Calculated properties

According to hybrid DFT (HSE06), the In_Ga-v_Ga complex in hexagonal GaN (charge -2, spin 1/2, about Cs symmetry, nucleus: Ga with 4 N at 1.94 to 1.95 Å, 4.4 Å from the atom with the most spin, mean of 2 alike) (remark: rough, as it's sensitive to the k-mesh; the isotropic part lacks core polarization) has a principal value of A(⁶⁹Ga) closest to zero of -3.83 MHz, a ⁶⁹Ga A-tensor eigenvalue of intermediate magnitude of -6.22 MHz and a largest-magnitude principal value of the ⁶⁹Ga hyperfine tensor of -6.54 MHz.